Computed values

Ba2AgAs (space group Fm-3m) | r2SCAN+rVV10 | average Bader volume of Ba: 27.7 Å3 | average Bader volume of Ag: 32.5 Å3 | average Bader volume of As: 38.8 Å3
karrooite (MgTi2O5) (space group Cmcm) | r2SCAN | size of the Ti NMR quadrupolar coupling C<sub>Q</sub>: 10.3 MHz | Ti NQR frequency ν<sub>NQR</sub> (highest line): 2.20 MHz
YZrPd2 (space group Amm2) | r2SCAN | average Bader volume of Y: 15.0 Å3 | average Bader volume of Zr: 16.1 Å3 | average Bader volume of Pd: 25.4 Å3
PbInPuBr<sub>6</sub> (space group P-31c, #163) | r2SCAN+U | net magnetic moment μ: 0.56 μB per atom
LaPd4Ga2Al (space group R-3m) | r2SCAN | 5d-projected electron count per La site in the occupied bands: 2.0 | normalized first moment of the occupied La 5d projected density of states about E<sub>F</sub>: -2.10 eV | 4f-projected electron count per La site in the occupied bands: 0.2 | normalized first moment of the occupied La 4f projected density of states about E<sub>F</sub>: -1.93 eV | 4d-projected electron count per Pd site in the occupied bands: 9.3 | normalized first moment of the occupied Pd 4d projected density of states about E<sub>F</sub>: -3.67 eV
EuBe<sub>3</sub>O<sub>4</sub> (space group P-62c, #190) | r2SCAN | heat of formation: -2.97 eV per atom
SiAsH (space group Pm) | r2SCAN+rVV10 shifted to the HSE06 gap | calculated absorption onset energy minus bandgap: 0.65 eV | direct absorption edge (α = 10 μm⁻¹): 3.71 eV | absorption coefficient at 589 nm from direct transitions: 0.00 per μm | ideal PCE at 0.5 μm absorber thickness (direct transitions only): 5.3 %
Ni<sub>6</sub>CuZn (space group P-6m2, #187) | r2SCAN | small-sphere absorption in water over the 400–700 nm range: 18 μm²/μm³ | small-sphere absorption in water over the 700–1350 nm range: 3.8 μm²/μm³
ZrNiPtAl (space group F-43m, #216) | r2SCAN | ρ: 9.94 g/cm^3
Ca9Sb3N2 (space group P-3m1) | r2SCAN+rVV10 | ⟨ε<sub>2</sub>^inter⟩ (800–2500 nm): 5.4
Sr3Au2In4 (space group C2/m) | r2SCAN | width of the hyperbolic region: 0.00 eV | ⟨ε<sub>2</sub>^inter⟩ (800–2500 nm): 26
Fe<sub>3</sub>Ge (space group Pm-3n, #223) | r2SCAN | interband part of Im ε(ω) at a photon energy of 3 eV: 12 | interband part of Im ε(ω) at a photon energy of 5 eV: 6.5